DFT results

We ran optB88-vdW//rev-vdW-DF2 on NH2* on Si-terminated t-WSi2(112) (remark: the same calculation in rev-vdW-DF2 missed its lab check) and found that its formation energy referenced to gas-phase NH3 and H2 is -1.11 eV.